When an interstitial Ag atom (Ag_i) in HfO2 (Pca21) is calculated with HSE06 hybrid DFT (remark: the guest may have taken a host atom's site; this charge state isn't settled), the d_min(Ag–O), q = -2 is 2.33 Å.
When an Ag atom occupying an Y lattice site (Ag_Y) in cubic Y2O3 (Ia-3) (at the 8a Wyckoff position with 6 O nearest neighbours, average distance 2.28 Å) is calculated with DD-RSH-CAM, the d_min(Ag–O), q = -1 is 2.26 Å, the off-centre displacement of the Ag atom at charge -1 is 0.00 Å, the d_min(Ag–O), q = -2 is 2.51 Å, the off-centre displacement of the Ag atom at charge -2 is 0.06 Å, the d_min(Ag–O), q = -4 is 2.72 Å and the off-centre displacement of the Ag atom at charge -4 is 1.03 Å.